A pair made of an Al-for-Hf substitution and an O-site vacancy in hafnium oxide HfO2 (Pca21) (charge 0, spin 1/2, on the O site with 4 Hf at a mean 2.18 Å, about C1 symmetry, nucleus: O with 4 Hf at 2.12 to 2.32 Å, 4.12 Å from the atom with the most spin) was studied in r²SCAN on HSE06 geometries (remark: the electron may be partly the host's own; in a test radical the isotropic part was over 25% off the all-electron value), where its Fermi contact hyperfine coupling a_iso of ¹⁷O equals -10.9 MHz and its anisotropic part b of the ¹⁷O hyperfine interaction (A∥ = a_iso + 2b) equals -3.38 MHz.